Simulation summary

Within r2SCAN meta-GGA, CsRbBr2F2 (space group Cmcm, orthorhombic) is found to have a Debye temperature Θ_D from the average sound velocity of 152.8 K.